{"compound": "CaYSn2", "space_group": "P4/mmm", "system": "La substituting for Y, 25% La", "method": "DFT (PBEsol)", "average DOS within approximately ±0.4 eV of the Fermi level [states/eV per atom]": 0.592}
{"compound": "NiIr₉Fe₂", "space_group": "P4/mmm", "system": "neutral nickel vacancy (V_{Ni}), 48-atom cell, from the pure elements", "method": "PET-OMat-S (machine-learned potential)", "E_form [eV]": 1.62}